Calculated properties

Formula	Symmetry	System	Theory	Remark	Result
4H-SiC	P63mc	B on C's site next to interstitial O, 4H polytype, charge 0, spin 1/2, on the hexagonal site of C, about Cs symmetry, nucleus: C with 4 Si at 1.88 to 1.91 Å, 2.92 Å from the atom with the most spin	r2SCAN on HSE06 geometries	this charge is never the stable one	spin-up minus spin-down electron count in the atom's Voronoi cell 0.109 electrons
Si	-	point defect Pd_Si, charge -1, spin 1/2, about C1 symmetry, nucleus: Si with 3 Si at 2.34 to 2.38 Å and 1 Pd at 2.36 Å, 2.36 Å from the atom with the most spin	HSE06	not the lowest state that a search found; the ground state is unsure	spin-up minus spin-down electron count in the atom's Voronoi cell 0.160 electrons; s-orbital spin population in the atom's PAW sphere 0.015 electrons; p-orbital spin population in the atom's PAW sphere 0.053 electrons; d-orbital spin population in the atom's PAW sphere 0.002 electrons
quartz (SiO2)	P3_221	(C_Si–P_Si) defect complex, charge 0, spin 1/2, about C1 symmetry, nucleus: Si with 4 O at 1.61 to 1.63 Å, 2.7 Å from the atom with the most spin	PBEsol on HSE06 geometries	this charge is never the stable one	spin-up minus spin-down electron count in the atom's Voronoi cell 0.006 electrons
zircon-type HfSiO4	-	(V_O–V_O) defect complex, charge -1, spin 1/2, about C1 symmetry, nucleus: Hf with 7 O at 2.11 to 2.28 Å, 3.49 Å from the atom with the most spin	HSE06	this charge is never the stable one	spin-up minus spin-down electron count in the atom's Voronoi cell 0.131 electrons; s-orbital spin population in the atom's PAW sphere 0.002 electrons; p-orbital spin population in the atom's PAW sphere 0.003 electrons; d-orbital spin population in the atom's PAW sphere 0.097 electrons
HfO2	Pca21	vacancy of O next to a vacancy of O, charge -1, spin 1/2, on the O site with 4 Hf at a mean 2.18 Å and the O site with 4 Hf at a mean 2.18 Å, about C1 symmetry, nucleus: Hf with 5 O at 2.04 to 2.26 Å, 3.26 Å from the atom with the most spin	PBEsol on HSE06 geometries	this charge is never the stable one; the electron may be partly the host's own	spin-up minus spin-down electron count in the atom's Voronoi cell 0.117 electrons
β-Si3N4	-	(Si_N–H_i) defect complex, charge -1, spin 1/2, on the N site with 3 Si at a mean 1.74 Å, about C1 symmetry, nucleus: Si with 3 N at 1.71 to 1.79 Å and 1 Si at 2.14 Å, 2.14 Å from the atom with the most spin	DD-PBE0 on HSE06 geometries	this charge is never the stable one	spin-up minus spin-down electron count in the atom's Voronoi cell 0.030 electrons
α-Al2O3	R-3c	(F_O–V_O) defect complex, charge 0, spin 1/2, about C1 symmetry, nucleus: Al with 4 O at 1.84 to 1.97 Å and 1 F at 2.07 Å, 2.62 Å from the atom with the most spin	PBEsol on HSE06 geometries	-	spin-up minus spin-down electron count in the atom's Voronoi cell 0.218 electrons
zinc-blende SiGe	F-43m	vacancy of Ge next to interstitial F, an ordered alloy, charge -1, spin 1, about Cs symmetry, nucleus: Si with 4 Ge at 2.40 to 2.42 Å, 2.42 Å from the atom with the most spin, mean of 2 alike, the higher in isotropic coupling's size of 2 such	HSE06	-	spin-up minus spin-down electron count in the atom's Voronoi cell 0.053 electrons; s-orbital spin population in the atom's PAW sphere 0.003 electrons; p-orbital spin population in the atom's PAW sphere 0.014 electrons; d-orbital spin population in the atom's PAW sphere 0.002 electrons
Si2N2O	Cmc2_1	(N_O–H_i) defect complex, charge +1, spin 1/2, about Cs symmetry, nucleus: Si with 4 N at 1.70 to 1.78 Å, 1.78 Å from the atom with the most spin, mean of 2 alike	r2SCAN on HSE06 geometries	-	spin-up minus spin-down electron count in the atom's Voronoi cell -0.014 electrons
hexagonal La2O3	-	point defect O_i, charge +1, spin 1/2, about Ci symmetry, nucleus: La with 7 O at 2.29 to 2.73 Å, 2.6 Å from the atom with the most spin, mean of 2 alike	PBEsol on HSE06 geometries	this charge is never the stable one	spin-up minus spin-down electron count in the atom's Voronoi cell 0.001 electrons
cubic Y2O3	Ia-3	vacancy of O, charge +1, spin 1/2, about C1 symmetry, nucleus: Y with 5 O at 2.18 to 2.30 Å, 4.25 Å from the atom with the most spin	PBEsol on HSE06 geometries	-	spin-up minus spin-down electron count in the atom's Voronoi cell 0.199 electrons
rutile SnO2	P4_2/mnm	(F_O–V_Sn) defect complex, charge -2, spin 1/2, about C1 symmetry, nucleus: Sn with 6 O at 2.03 to 2.07 Å, 3.95 Å from the atom with the most spin	HSE06	-	spin-up minus spin-down electron count in the atom's Voronoi cell 0.000 electrons